Calculated properties

At the HSE06 on r2SCAN+rVV10 geometries level, Gd-doped polar orthorhombic HfO2 (Pca2₁) with Gd on 12.5% of cation sites and charge-compensating vacancies on 3.12% of O sites ((111) film with ε_xx = ε_yy = +2% in the film plane, one Hf28Gd4O62 SQS supercell, all polar units switched together via the tetragonal phase) (remark: not checked against measurements; the tetragonal structure is distorted; the reversed state isn't stable) shows a barrier toward the tetragonal phase of 16.6 meV per formula unit.